DFT results

Crystal	Symmetry	Case	Theory	Calculated band gap [eV]	lab value
Y4Lu4C3N	C2/m	-	hybrid DFT (HSE06)	0.00	-
FePt5	#189	(10-10) surface plane, slab thickness = 8.2 Å	hybrid DFT (HSE06)	0.00	-
Ba4Cu8Se3Te5	#6	-	M05	2.05	-
RhPtNi2	I-4m2	(100) surface, 7.3 Å film	optB88-vdW	0.00	-
SbTi3	#140	(100) surface plane, slab thickness = 10.4 Å	DFT (PBEsol)	0.00	bulk SbTi3 (A15, Pm-3n): band gap 0 eV (a metal, no gap)
O8Pb2TeU	#14	(001) surface plane, slab thickness = 11.9 Å	HISS	4.43	-
Au2MgSc3	#123	(110) surface plane, slab thickness = 9.7 Å	r²SCAN+SOC	0.00	-
HfNb2Mo8	C2/m	(001) surface, 20.6 Å film	DFT (r2SCAN)	0.00	-
AlRu4Ti5	#123	-	hybrid DFT (HSE06)	0.00	-
BaLaNO	#160	(11-20) surface plane, slab thickness = 11.3 Å	hybrid DFT (HSE06)	1.56	-
Hf2S3Se3Ta	#146	-	HSEsol+SOC	0.00	-
F6Mn2Sr	#162	(10-11) surface plane, slab thickness = 3.5 Å	hybrid DFT (HSE06)	4.50	-
AlCaGaZn2	#119	(100) surface plane, slab thickness = 8.1 Å	DFT (r2SCAN)	0.00	-
S7Sn4Te	#156	-	HSE06+D3	1.54	-
alpha-tellurium dioxide	#92	(100) surface plane, slab thickness = 12.1 Å	hybrid DFT (HSE06)	4.13	bulk TeO2 (P41212): optical gap 3.5 eV
Ir3Ru2Zn	#123	(110) surface plane, slab thickness = 3.8 Å	HSEsol	0.00	-
Au2InY	#194	(10-10) surface plane, slab thickness = 12.2 Å	hybrid DFT (HSE06)	0.00	-
AgBaSi	#71	-	OFR2	0.00	-
NbTi2Se6	C2/m	-	hybrid DFT (HSE06)	0.00	-
γ-cesium lead iodide	#62	(010) surface plane, slab thickness = 9.5 Å	hybrid DFT (HSE06)	3.58	-
Cs2LiSb	#63	(010) surface plane, slab thickness = 13.1 Å	hybrid DFT (HSE06)	0.38	-
CdZn2S3	Imm2	-	HISS	3.24	-
Fe2Ni3V	#123	-	DFT (PBEsol)	0.00	-
CdNa2STe	#156	(11-20) surface plane, slab thickness = 9.1 Å	N12-SX	2.67	-